Calculated properties

According to r²SCAN, BaTa2O6 in P4/mmm has a theoretical band-gap energy of 2.68 eV. In experiments on BaTa2O6 (orthorhombic), the band gap is 4.1 eV.

At the PBE level, ZrBr in P4/nmm shows a theoretical band-gap energy of 0.00 eV.

At the r2SCAN+rVV10 level, BiHfKS4 in #8 shows a theoretical band-gap energy of 1.60 eV.

According to HSE06, Cl6Cs3Sc in #87 has a theoretical band-gap energy of 5.67 eV.

According to HSE06, HfO2 in I4/mmm has a theoretical band-gap energy of 6.11 eV. Experimentally, HfO2 (phase not stated) has a band gap of 5.68 eV.

According to r2SCAN+rVV10, PbS13Sn2 in #8 has a theoretical band-gap energy of 0.34 eV.

At the r2SCANh level, CdO2Pd in #53 shows a theoretical band-gap energy of 2.06 eV.

At the HSE06 level, Cs2GaKP2 in #72 shows a theoretical band-gap energy of 1.63 eV.

At the DD-r2SCANH with spin-orbit coupling level, MgCd2WO6 in R3 shows a theoretical band-gap energy of 4.97 eV.

According to HSE06, K2PtCl6-type Cl6PbRb2 has a theoretical band-gap energy of 2.66 eV.

According to HSE06, Cl2HoO2Sc in #59 (remark: 4f levels left out) has a theoretical band-gap energy of 4.54 eV.

At the r²SCAN level, BCCaF5O2 in #20 shows a theoretical band-gap energy of 5.84 eV.

According to HSE06, Rb2AuTl in Cmcm has a theoretical band-gap energy of 0.00 eV.

At the r2SCANh level, AgMnNaTe2 in #43 shows a theoretical band-gap energy of 2.45 eV.

At the r²SCAN level, Ta5NiAl2 in I4/mcm shows a theoretical band-gap energy of 0.00 eV.

According to r2SCAN+rVV10, B3DyO6 in #148 (remark: 4f levels left out) has a theoretical band-gap energy of 5.59 eV.

According to HSE06, AsK3 in #225 has a theoretical band-gap energy of 1.40 eV.

According to r²SCAN, ORaTe2Ti2 in #123 has a theoretical band-gap energy of 0.00 eV.

According to PBE, Er2Mg3Yb2 in #139 (remark: 4f levels left out) has a theoretical band-gap energy of 0.00 eV.

At the HSE06 level, MnTiO3 in R3c shows a theoretical band-gap energy of 3.15 eV.

At the r2SCANh level, Li4Cu2Se3 in I4/mmm shows a theoretical band-gap energy of 2.43 eV.

According to HSE06 with spin-orbit coupling, BrCuSe2 in #14 has a theoretical band-gap energy of 1.99 eV.

According to PBE, Ca2LiPt in #225 has a theoretical band-gap energy of 0.00 eV.

According to r²SCAN, HgPbSr in #194 has a theoretical band-gap energy of 0.00 eV.

At the HSE06 level, BrHfLuN2 in #166 shows a theoretical band-gap energy of 2.22 eV.

At the PBEsol level, CaLuO4Sc in #36 shows a theoretical band-gap energy of 2.77 eV.

According to r²SCAN, GaOs4SbW2 in #123 has a theoretical band-gap energy of 0.00 eV.

At the an optimally tuned hybrid with spin-orbit coupling level, AlHTe in #31 shows a theoretical band-gap energy of 4.47 eV.

At the HSEsol level, Ba3Cl2Ge in #71 (without spin polarization) shows a theoretical band-gap energy of 0.00 eV.

At the r2SCAN+rVV10 level, CuI2K4O2 in #72 shows a theoretical band-gap energy of 1.35 eV.

At the HSE06 level, LiScTiO4 in Pmc21 shows a theoretical band-gap energy of 4.59 eV.

At the HSE06 level, NaSbSr in #62 shows a theoretical band-gap energy of 1.73 eV.